amorphous HfO2 with 6.7 OH per nm², reaction [C5H7O2]* + Hf(OtBu)4 → OtBu* + [C5H7O2]Hf(OtBu)3* (Hf(OtBu)4 = tetrakis(tert-butoxo)hafnium) at a full inhibitor layer of acetylacetone (enol) (bound by Hacac + OH* → C5H7O2* + H2O; 3.3 per nm²), 1.19 nm² cell by rev-vdW-DF2//r2SCAN+rVV10 (remark: not checked against measurements; a product has no bond to the surface, and might desorb; one patch of a glass that a learned potential made) -> reaction energy from the separated reactants to the adsorbed products -0.73 eV
the reaction CpH* → (Cp)* + H* on Mo(111) by rev-vdW-DF2 (remark: not checked against measurements) -> ΔE of reaction with adsorbates at infinite separation -0.65 eV